Calculated properties

crystal & space group & method & result \\
\hline
YAlGaN₃ & P3m1 & PBE & directionally averaged hole effective mass (harmonic mean) 0.574 mₑ \\
Pt₂CuAl & P4/mmm & WC & N(E) within ~0.2 eV of E_F 0.181 states/eV per atom; mean carrier speed at the Fermi energy 6.033 10⁵ m/s \\